| Formula | Space group | Method | net magnetization [Bohr magnetons per atom] |
|---|---|---|---|
| monoclinic TlCr5Se8 | C2/m | HSEsol | 1.07 |